Simulation summary

monoclinic Ni(VO)₂(PO₄)₂ (P2₁/c) | r2SCAN+U | Ni RMS displacement per axis at 298 K: 0.071 Å | V RMS displacement per axis at 298 K: 0.062 Å | P RMS displacement per axis at 298 K: 0.061 Å | O RMS displacement per axis at 298 K: 0.088 Å
monoclinic BiRuO₄ (Pc) | r2SCAN and PBEsol+U (remark: signs depend on the cell's orientation) | e31: 1.54 C m⁻² | e32: 0.45 C m⁻² | e33: 0.10 C m⁻² | e35: -0.84 C m⁻²
BaAg2SnSeS3 (P1) | r2SCAN (remark: signs depend on the cell's orientation) | SHG coefficient d23: -9.32 pm/V | SHG coefficient d22: 8.14 pm/V | SHG coefficient d11: 6.71 pm/V | SHG coefficient d12: -5.21 pm/V | SHG coefficient d13: -4.85 pm/V | SHG coefficient d32: 4.13 pm/V
orthorhombic C₆H₈MnO₄S₂ (P2₁2₁2) | r2SCAN+rVV10 and HSE06 | wavenumber of the most intense infrared band: 1582 cm-1 | absolute infrared intensity of the most intense band: 2093 km/mol | infrared intensity sum: 5310 km/mol | maximum polar LO phonon wavenumber: 3093 cm-1
tetragonal Cs₂HgPdCl₆ (I4/mmm) | r2SCAN + spin-orbit coupling (remark: The undoped crystal's own electrons and holes change the coefficient by 10 μV/K or more up to 10¹⁸ per cm³ at 900 K, and the second set's often at heavier doping and lower temperature too. Those values hang on the gap, and on giving electrons and holes the same relaxation time. r2SCAN usually makes a gap too narrow. HSE06 gives these bands a gap of 2.15 eV) | intrinsic thermopower at 600 K: -71 uV/K | intrinsic thermopower at 900 K: -1 uV/K
monoclinic Ca₂PtScO₆ (P2₁/c) | r2SCAN | average phonon wavenumber: 333 cm-1 | ΘD from the first moment of the phonon DOS: 638 K | widest phononic band gap: 114 cm-1 | energy of zero-point lattice vibrations: 61.9 meV/atom | constant-volume specific heat capacity at 298 K: 0.475 J g⁻¹ K⁻¹
MnFeGaO4 (Imma), at 600 K | r2SCAN+U | Λ_median of heat-carrying phonons: 52 nm | median group velocity vg of the heat carriers: 3.7 km/s | thermal-conductivity-weighted median phonon lifetime: 12 ps
CrPS4 (P-1) | r2SCAN+rVV10 | rms vibrational amplitude of S in the a direction at 298 K: 0.106 Å | √⟨u_b²⟩ of S at 298 K: 0.141 Å | rms displacement of S along c at 298 K: 0.137 Å
trigonal BaSr₂O₃ (P3̄m1), at 300 K | r2SCAN | cubic force at classical thermal amplitudes (% of harmonic): 16 | four-phonon scattering as a percentage of all scattering of heat-carrying phonons: 10 | percentage of lattice thermal conductivity from wave-like tunnelling: 6
cubic Ba₄MnSb₃O₁₂ (Im3̄m) | r2SCAN+U | Ba RMS displacement per axis at 298 K: 0.080 Å | Mn RMS displacement per axis at 298 K: 0.072 Å | Sb RMS displacement per axis at 298 K: 0.054 Å | O RMS displacement per axis at 298 K: 0.093 Å
monoclinic Y₄N₂SeS₂ (C2/m), negative charge carriers (e⁻) | r2SCAN + spin-orbit coupling | S at carrier concentration 1e+18 cm⁻³ and T = 900 K: -672 uV/K | S at carrier concentration 1e+19 cm⁻³ and T = 900 K: -474 uV/K | S at carrier concentration 1e+20 cm⁻³ and T = 900 K: -276 uV/K | S at carrier concentration 1e+21 cm⁻³ and T = 900 K: -84 uV/K
monoclinic Zn₂Ni₃O₈ (C2/m) | r2SCAN+U | calculated minimum direct band gap: 1.09 eV
rhombohedral Ba₃Tm₄O₉ (R32) | r2SCAN | formation energy per atom: -3.6 eV/atom
monoclinic ordered GeSe₀.₅S₀.₅ (P2₁/m) | HSE06 + spin-orbit coupling | intrinsic Seebeck coefficient at 900 K with DOS scattering: -304 uV/K
tetragonal MgGa₂SnN₄ (I4̄2m), negative charge carriers (e⁻) | HSE06 + spin-orbit coupling | S at carrier concentration 1e+18 cm⁻³ and T = 600 K: -368 uV/K | S at carrier concentration 1e+19 cm⁻³ and T = 600 K: -182 uV/K | S at carrier concentration 1e+20 cm⁻³ and T = 600 K: -57 uV/K
BaSi2O5 (Pnma) | r2SCAN | s11(0 K): 12.2 1/TPa | s22(0 K): 7.75 1/TPa | s33(0 K): 14.1 1/TPa | s12(0 K): -2.33 1/TPa | s13(0 K): -5.01 1/TPa | s23(0 K): -0.74 1/TPa
monoclinic Ba₂TiOF₆ (Cc) | r2SCAN | phonon free energy Fph(50 K): 47 meV/atom | phonon free energy Fph(100 K): 44 meV/atom | phonon free energy Fph(200 K): 29 meV/atom | phonon free energy Fph(298 K): 5 meV/atom | phonon free energy Fph(600 K): -109 meV/atom | phonon free energy Fph(1000 K): -318 meV/atom
tetragonal Cu₂MgO₄ (I4₁/a) | r2SCAN | Cu–O nearest-neighbor distance: 1.82 Å | Mg–O nearest-neighbor distance: 2.19 Å
orthorhombic Ca₃Mn₂O₇ (Cmc2₁), at 300 K | r2SCAN+U | 50% quantile of the κL-weighted phonon frequency distribution: 73 cm-1 | 90% quantile of the κL-weighted phonon frequency distribution: 276 cm-1
MgTaF6 (C2/m) | r2SCAN and HSE06 (remark: has imaginary modes) | static dielectric constant κ: 5
spinel ZnGa₂O₄ (Fd3̄m) | r2SCAN | average on-site harmonic force constant for zinc: 174 N/m | average on-site harmonic force constant for gallium: 292 N/m | average on-site harmonic force constant for oxygen: 235 N/m
orthorhombic Li₂BeCl₄ (Pnma) | r2SCAN | Li RMS displacement per axis at 0 K: 0.109 Å | Be RMS displacement per axis at 0 K: 0.072 Å | Cl RMS displacement per axis at 0 K: 0.060 Å
rhombohedral RbNdS₂ (R3̄m), at 600 K | r2SCAN+rVV10 | single-grain lattice thermal conductivity κl (a axis, 100 nm grain): 1.7 W/m-K | intragranular κ_lat along the b axis (grain size 100 nm): 1.7 W/m-K | lattice contribution to the thermal conductivity along c within one grain of size 100 nm: 0.97 W/m-K
trigonal Sb₄SiTe₇ (P3̄m1) | r2SCAN+rVV10 (remark: has imaginary modes; may be too low, without LO-TO splitting) | highest lattice vibrational frequency: 234 cm-1
La2NTeF (I-4m2) | r2SCAN | static dielectric constant κ: 33
orthorhombic LaAuOSe (Cmme) | r2SCAN | E_hull: 0.0 meV/atom | E_coh: 5.35 eV/atom | mass per unit volume: 8.61 g cm⁻³ | heat of formation with spin-orbit effects included: -2.162 eV/atom
triclinic Ca₂Mn₂O₇ (P1̄) | r2SCAN+U and HSE06 | wavenumber of the most intense infrared band: 759 cm-1 | absolute infrared intensity of the most intense band: 1138 km/mol | infrared intensity sum: 8531 km/mol | maximum polar LO phonon wavenumber: 951 cm-1
orthorhombic Ba₂YInS₅ (Cmc2₁) | r2SCAN | NLO coefficient d_powder: 5.86 pm/V | d_max for E(2ω) ∥ E(ω): 10.3 pm/V | Miller's rule coefficient Δ: 0.072 pm/V
rhombohedral Y₄AgBiS₈ (R3m) | HSE06 | optical permittivity ε_opt: 5.67 | optical refractive index: 2.38 | optical anisotropy Δn: 0.062 | electronic zero-frequency reflectivity R(0): 0.167 | electronic polarizability volume: 52.9 Å³ per formula unit
wurtzite-stannite Cu₂ZnSnS₄ | r2SCAN | average on-site harmonic force constant for copper: 62 N/m | average on-site harmonic force constant for zinc: 103 N/m | average on-site harmonic force constant for tin: 208 N/m | average on-site harmonic force constant for sulfur: 146 N/m
hexagonal close-packed Al | r2SCAN | Al RMS displacement per axis at 0 K: 0.057 Å
tetragonal EuMnSbF (P4/nmm) | PBEsol+U | wavenumber of the most intense infrared band: 199 cm-1 | absolute infrared intensity of the most intense band: 321 km/mol | infrared intensity sum: 1044 km/mol | maximum polar LO phonon wavenumber: 317 cm-1